Simulation summary

[LAK on r²SCAN geometries] a-In–Ga–Zn–O with cation ratio In:Ga:Zn = 1:3:6, Zn atom (bonded to 4 O; 3.78 Å from the defect) at interstitial H (charge +1; as a hydroxyl; nearest metals Ga at 2.4 Å, Zn at 2.4 Å, Zn at 2.6 Å, Ga at 3.2 Å and Zn at 3.4 Å) (remark: such values missed their lab check; a learned potential made the glass): quadrupole coupling C_Q of ⁶⁷Zn = 23.1 MHz
[LAK on r²SCAN geometries] amorphous InGaZnO4 (cooled at 3 K/ps), Zn atom (bonded to 4 O at 1.91 to 2.24 Å), defect-free, quenched sample 3 (remark: such values missed their lab check; a learned potential made the glass; the sign means little, as η is near 1): quadrupole coupling C_Q of ⁶⁷Zn = -32.5 MHz
[LAK on r²SCAN geometries] amorphous oxide of In and Zn in the atomic ratio 1:3, Zn atom (bonded to 4 O; 3.05 Å from the defect) at an O vacancy (charge +2; the missing O was bonded to 1 In and 3 Zn; nearest metals Zn at 1.9 Å, In at 2.6 Å, Zn at 2.7 Å, Zn at 2.7 Å and Zn at 3.1 Å) (remark: such values missed their lab check; a learned potential made the glass): quadrupole coupling C_Q of ⁶⁷Zn = 37.0 MHz
[HSE06 on r²SCAN geometries] amorphous In-Ga-Zn oxide (In:Ga:Zn = 1:1:2), Zn atom (bonded to 4 O; 3.15 Å from the defect) at an O vacancy holding one H (charge +1; as H on metal; the missing O was bonded to 1 In, 1 Ga and 2 Zn; nearest metals Zn at 1.6 Å, In at 2.0 Å, Ga at 2.5 Å, Zn at 3.1 Å and Zn at 3.3 Å) (remark: such values missed their lab check; a learned potential made the glass; includes a lasting rearrangement of the glass): quadrupole coupling C_Q of ⁶⁷Zn = -11.8 MHz
[DFT-r2SCAN] a-In–Ga–Zn–O with cation ratio In:Ga:Zn = 1:1:4, Zn atom (bonded to 4 O; 2.51 Å from the defect) at interstitial H (charge -1; as H on metal; nearest metals Zn at 1.7 Å, In at 1.9 Å, Zn at 2.5 Å, In at 2.9 Å and Zn at 3.2 Å) (remark: such values missed their lab check; a learned potential made the glass; usually not the lowest form at this charge): quadrupole coupling C_Q of ⁶⁷Zn = -17.1 MHz, field-gradient asymmetry η = 0.22
[LAK on r²SCAN geometries] a-In–Ga–Zn–O with cation ratio In:Ga:Zn = 2:1:1, Zn atom (bonded to 4 O; 3.52 Å from the defect) at an O vacancy (charge 0; the missing O was bonded to 1 In, 1 Ga and 1 Zn; nearest metals Ga at 1.5 Å, In at 1.9 Å, Zn at 2.5 Å, Ga at 3.4 Å and Zn at 3.5 Å) (remark: such values missed their lab check; a learned potential made the glass): quadrupole coupling C_Q of ⁶⁷Zn = -36.9 MHz
[DFT-r2SCAN] a-In–Ga–Zn–O with cation ratio In:Ga:Zn = 3:1:1, Zn atom (bonded to 4 O at 1.88 to 2.10 Å), defect-free, quenched sample 3 (remark: such values missed their lab check; a learned potential made the glass; the sign means little, as η is near 1): quadrupole coupling C_Q of ⁶⁷Zn = -24.5 MHz, field-gradient asymmetry η = 0.96
[HSE06 on r²SCAN geometries] a-In–Ga–Zn–O with cation ratio In:Ga:Zn = 1:3:2, Zn atom (bonded to 4 O at 1.92 to 2.06 Å) (the lower in coupling of 2 such), defect-free, quenched sample 3 (remark: such values missed their lab check; a learned potential made the glass): quadrupole coupling C_Q of ⁶⁷Zn = 11.9 MHz
[HSE06 on r²SCAN geometries] amorphous oxide of Ga and Zn in the atomic ratio 1:2, Zn atom (bonded to 4 O at 1.88 to 2.04 Å), defect-free, quenched sample 2 (remark: such values missed their lab check; a learned potential made the glass): quadrupole coupling C_Q of ⁶⁷Zn = 31.0 MHz
[DFT-r2SCAN] amorphous oxide of In and Zn in the atomic ratio 1:5, Zn atom (bonded to 4 O; 2.95 Å from the defect) at an O vacancy holding two H (charge +2; as one H on metal and a hydroxyl; the missing O was bonded to 3 In; nearest metals In at 2.1 Å, In at 2.2 Å, In at 2.9 Å, Zn at 3.5 Å and In at 3.6 Å) (remark: such values missed their lab check; a learned potential made the glass): quadrupole coupling C_Q of ⁶⁷Zn = 32.7 MHz, field-gradient asymmetry η = 0.43
[DFT-r2SCAN] amorphous oxide of Ga and Zn in the atomic ratio 1:5, Zn atom (with a share of the trapped electrons; neighbours O at 1.91, 2.05 and 2.37 Å; nearest metal Zn at 2.50 Å; 2.4 Å from the defect) at interstitial H (charge -1; as a hydroxyl; nearest metals Zn at 2.3 Å, Zn at 2.4 Å, Ga at 2.5 Å, Zn at 2.5 Å and Zn at 2.6 Å) (remark: such values missed their lab check; a learned potential made the glass; it may ionize in a larger cell; metals trap two of the electrons, and in HSE06 such forms are almost never as stable as charge +1; includes a lasting rearrangement of the glass; the sign means little, as η is near 1): quadrupole coupling C_Q of ⁶⁷Zn = -31.3 MHz, field-gradient asymmetry η = 0.91
[HSE06 on r²SCAN geometries] amorphous In-Ga-Zn oxide (In:Ga:Zn = 5:1:6), Zn atom (bonded to 4 O; 2.56 Å from the defect) at interstitial H (charge +1; as a hydroxyl; nearest metals Zn at 2.6 Å, In at 2.7 Å, In at 2.7 Å, In at 2.9 Å and Zn at 2.9 Å) (remark: such values missed their lab check; a learned potential made the glass; the sign means little, as η is near 1): quadrupole coupling C_Q of ⁶⁷Zn = -23.5 MHz
[LAK on r²SCAN geometries] a-In–Ga–Zn–O with cation ratio In:Ga:Zn = 5:1:3, Zn atom (bonded to 5 O; 3.83 Å from the defect) at an O vacancy holding one H (charge +1; as H on metal; the missing O was bonded to 3 In and 1 Ga; nearest metals Ga at 1.8 Å, In at 2.2 Å, In at 2.3 Å, In at 2.3 Å and In at 3.4 Å) (remark: such values missed their lab check; a learned potential made the glass): quadrupole coupling C_Q of ⁶⁷Zn = -8.2 MHz
[LAK on r²SCAN geometries] amorphous oxide of Ga and Zn in the atomic ratio 2:1, Zn atom (neighbours O at 1.92, 1.98 and 2.08 Å; H at 1.75 Å; nearest metal Zn at 2.95 Å; 1.75 Å from the defect) at an O vacancy holding one H (charge -1; as H on metal; the missing O was bonded to 2 Ga and 2 Zn; nearest metals Ga at 1.1 Å, Ga at 1.7 Å, Zn at 2.5 Å, Ga at 3.2 Å and Zn at 3.4 Å) (remark: such values missed their lab check; a learned potential made the glass; metals trap two of the electrons, and in HSE06 such forms are almost never as stable as charge +1; includes a lasting rearrangement of the glass): quadrupole coupling C_Q of ⁶⁷Zn = -20.9 MHz, field-gradient asymmetry η = 0.84